Simulation summary

We ran r2SCAN meta-GGA on Ir2Pt in I4/mmm and found that its volume per atom is 15 Å³ per atom.
When Rb5US6 in C2/m is calculated with r2SCAN+rVV10, the volume per atom is 32 Å³ per atom.
When Fe2IrPt in P4/mmm is calculated with r2SCAN meta-GGA, the volume per atom is 14 Å³ per atom.
When Cu15Ga4Si in P4/mmm is calculated with r2SCAN meta-GGA, the volume per atom is 12 Å³ per atom.
We ran r2SCAN+rVV10 on Cs2DyPu2S6 in C2/m and found that its volume per atom is 31 Å³ per atom.
When LaRu2AsN in Cmcm is calculated with r2SCAN meta-GGA, the volume per atom is 16 Å³ per atom.
We ran r2SCAN meta-GGA on NbFeCo2 in P4/mmm and found that its volume per atom is 13 Å³ per atom.
When ordered KMg0.5Cd0.5As in P-4m2 is calculated with r2SCAN+rVV10, the volume per atom is 27 Å³ per atom.
When TiCuZn6 in Amm2 is calculated with r2SCAN meta-GGA, the volume per atom is 14 Å³ per atom.
When NH4VP2O7 in P21/c is calculated with r2SCAN+U, the volume per atom is 10 Å³ per atom.
When SrZn7Al5 in Imm2 is calculated with r2SCAN meta-GGA, the volume per atom is 17 Å³ per atom.
We ran r2SCAN+rVV10 on TlPdUSe3 in Cmcm and found that its volume per atom is 25 Å³ per atom.
We ran r2SCAN meta-GGA on Y4Ni3Ag in Pmm2 and found that its volume per atom is 21 Å³ per atom.
When Ba3Pd4Ga4 in I-43m is calculated with r2SCAN meta-GGA, the volume per atom is 24 Å³ per atom.
When Ba2PdGa in R3m is calculated with r2SCAN+rVV10, the volume per atom is 38 Å³ per atom.
When LaMg2GaN in Cmcm is calculated with r2SCAN meta-GGA, the volume per atom is 19 Å³ per atom.
When Y4CoCr3O12 in P-1 is calculated with r2SCAN+U, the volume per atom is 11 Å³ per atom.
When GdHoO2Se in P3m1 is calculated with r2SCAN meta-GGA, the volume per atom is 17 Å³ per atom.
When ThPdIn in P-62m is calculated with r2SCAN meta-GGA, the volume per atom is 23 Å³ per atom.
When K2Ac2Ti3O10 in I4/mmm is calculated with r2SCAN meta-GGA, the volume per atom is 14 Å³ per atom.
When K3AgNi2Cl9 in P-3m1 is calculated with r2SCAN+U, the volume per atom is 24 Å³ per atom.
We ran r2SCAN meta-GGA on ZrRhZnAl in F-43m and found that its volume per atom is 16 Å³ per atom.
We ran r2SCAN meta-GGA on CrRh2Pd in R-3m and found that its volume per atom is 14 Å³ per atom.
We ran r2SCAN meta-GGA on RaBe3O4 in P-62c and found that its volume per atom is 11 Å³ per atom.